Simulation summary

L21 AlFe$_{2}$V
functional: DFT (PBEsol)
shear modulus (Hill average): 147.3 GPa
Young's modulus (Hill average): 366.8 GPa
elastic constant C11: 445.7 GPa
elastic constant C12: 136.5 GPa
elastic constant C44: 142.7 GPa
Poisson's ratio (Hill average): 0.245

Ru$_{2}$TiLu [Fm$\bar{3}$m]
functional: PET-OMAD-S (machine-learned potential)
formation energy: -0.48 eV per atom

AlIrRuTi [F$\bar{4}$3m]
functional: SCAN
theoretical smallest direct gap: 0.689 eV

ordered MoGe$_{0.5}$Si$_{1.5}$ [P4mm]
functional: DFT (PBE)
formation energy: -0.39 eV per atom